DFT results

Within r2SCAN meta-GGA, the 24 Zn atoms in a-Ga-Zn-O (cation ratio Ga:Zn = 2:1) (defect-free, quenched sample 3) (remark: not checked against measurements; a learned potential made the glass) is found to have a standard deviation over atoms of the initial-state Zn 1s shift of 0.36 eV, a lowest initial-state Zn 1s binding-energy shift (relative to their mean) of -0.54 eV and a highest initial-state Zn 1s binding-energy shift (relative to their mean) of 1.20 eV.